Simulation summary

PET-OMat-S (machine-learned potential) gives the (001) facet of AlV4Se8 (space group F-43m) (5.0 Å film) a γ_surf of 0.23 J m-2.
r2SCAN+rVV10 predicts that a phosphorus substitutional on oxygen in ScOF (scandium oxyfluoride) (space group Pnma) (1 in 16) has a substitutional energy of 9.14 eV.